Computed values

| compound | space group | system | method | remark | result |
|---|---|---|---|---|---|
| V2MnGeN | I4/mcm | - | PBEsol | - | electronic density of states near the Fermi level (within about 0.4 eV) 0.734 states/eV per atom; spin polarization near the Fermi level -20.22 %; largest atomic spin magnetic moment 2.269 μB |
| Sc5CuZn4 | P4/mmm | neutral Cu-on-Sc antisite (CuSc) (site 3 of 3), 40-atom simulation cell | MVS | - | electronic density of states near the Fermi level (within about 0.4 eV) 0.669 states/eV per atom |
| ScAg3Al2 | P6_3/mmc | Nb-on-Sc substitution (NbSc), 1 of 6 replaced | PBEsol | - | electronic density of states near the Fermi level (within about 0.4 eV) 0.441 states/eV per atom |
| Sc3Si5 | P31m | neutral Si-on-Sc antisite (SiSc), 24-atom simulation cell | LDA | doubtful: the average over energy may be far from the value at the Fermi level itself, and can even change the other way | electronic density of states near the Fermi level (within about 0.4 eV) 0.367 states/eV per atom |
| LaY3Ni8 | Cm | neutral Ni vacancy defect (VNi) (site 1 of 4), 36-atom simulation cell | r2SCAN | - | electronic density of states near the Fermi level (within about 0.4 eV) 0.678 states/eV per atom |
| AmSb | R-3m | - | PBEsol | doubtful | electronic density of states near the Fermi level (within about 0.4 eV) 2.254 states/eV per atom |
| Sr2CuO3 | Immm | - | r2SCAN | - | electronic density of states near the Fermi level (within about 0.4 eV) 0.134 states/eV per atom |
| Ti4CoBi2 | C2/c | neutral Co vacancy defect (VCo), 28-atom simulation cell | HSE06 | - | electronic density of states near the Fermi level (within about 0.4 eV) 0.604 states/eV per atom |
| Ca2Ag8BiSb | P-4m2 | - | r2SCAN | - | electronic density of states near the Fermi level (within about 0.4 eV) 0.339 states/eV per atom; mixing enthalpy with respect to F-43m CaAg4Bi and F-43m CaAg4Sb -1.182 meV per atom |
| AuCu2Sn3 | P-3m1 | - | HSE12 | - | electronic density of states near the Fermi level (within about 0.4 eV) 0.252 states/eV per atom |
| CoNiAuCuN | Pmmm | - | LAK | - | electronic density of states near the Fermi level (within about 0.4 eV) 0.429 states/eV per atom; spin polarization near the Fermi level -52.43 %; largest atomic spin magnetic moment 1.913 μB |
| PdV2Te6 | - | Ir-on-vanadium substitution (Ir_{V}) in a sheet, 1 of 6 replaced | r2SCAN | - | electronic density of states near the Fermi level (within about 0.4 eV) 0.390 states/eV per atom; spin polarization near the Fermi level 31.08 %; net spin magnetisation per cell 6.889 μB; largest atomic spin magnetic moment 1.924 μB |
| Sc4BiAsSe2 | P2/m | neutral As vacancy defect (VAs), 32-atom simulation cell | PBEsol | - | electronic density of states near the Fermi level (within about 0.4 eV) 0.506 states/eV per atom |
| Sr2Au7Zn | P-4m2 | neutral Sr vacancy defect (VSr), 30-atom simulation cell | r2SCAN | - | electronic density of states near the Fermi level (within about 0.4 eV) 0.349 states/eV per atom |
| Sn2Ge5 | P-1 | Si substituting for Ge (site 2 of 5), 1 in 20 | LDA | - | electronic density of states near the Fermi level (within about 0.4 eV) 0.065 states/eV per atom |
| WP2 | C2/m | Sn-on-W substitution (SnW), 1 of 12 replaced | PBEsol | - | electronic density of states near the Fermi level (within about 0.4 eV) 0.339 states/eV per atom |